La₃Pd₂CuIn₃ in P6̄2m by r2SCAN (remark: metallic, and in good metals electrons carry most of the heat) -> electronic part of the thermal conductivity at room temperature derived from the electrical resistivity via the W–F law 15 W m-1 K-1, ratio of bulk to shear moduli (K/G) 3.33, longitudinal sound velocity vL 3.58 km s⁻¹, shear-wave speed cs 1.66 km s⁻¹, Debye sound velocity vD 1.87 km s⁻¹, θD 193 K, amorphous limit of the lattice thermal conductivity 0.46 W m-1 K-1
CaSn in Cmcm by r2SCAN (remark: metallic, and in good metals electrons carry most of the heat) -> electronic part of the thermal conductivity at room temperature derived from the electrical resistivity via the W–F law 19 W m-1 K-1, ratio of bulk to shear moduli (K/G) 1.62, longitudinal sound velocity vL 4.19 km s⁻¹, shear-wave speed cs 2.44 km s⁻¹, Debye sound velocity vD 2.70 km s⁻¹, θD 258 K, amorphous limit of the lattice thermal conductivity 0.52 W m-1 K-1
ScHfIrCu in F4̄3m by r2SCAN (remark: metallic, and in good metals electrons carry most of the heat) -> electronic part of the thermal conductivity at room temperature derived from the electrical resistivity via the W–F law 20 W m-1 K-1, ratio of bulk to shear moduli (K/G) 2.91, longitudinal sound velocity vL 4.43 km s⁻¹, shear-wave speed cs 2.15 km s⁻¹, Debye sound velocity vD 2.42 km s⁻¹, θD 280 K, amorphous limit of the lattice thermal conductivity 0.74 W m-1 K-1
ScZr₃ in Pmm2 by r2SCAN (remark: metallic, and in good metals electrons carry most of the heat) -> electronic part of the thermal conductivity at room temperature derived from the electrical resistivity via the W–F law 13 W m-1 K-1, ratio of bulk to shear moduli (K/G) 1.82, longitudinal sound velocity vL 5.12 km s⁻¹, shear-wave speed cs 2.89 km s⁻¹, Debye sound velocity vD 3.21 km s⁻¹, θD 333 K, amorphous limit of the lattice thermal conductivity 0.74 W m-1 K-1